First-principles data

## Ir2SrP2 (I4/mmm, no. 139), uniaxial ε_[110] = +3%, ε⊥ = 0
PET-MAD-S 1.6 (machine-learned potential) results
energy difference ΔE with respect to the unstrained lattice: 11.95 meV atom⁻¹
uniaxial tensile stress (negative in compression): 6.176 GPa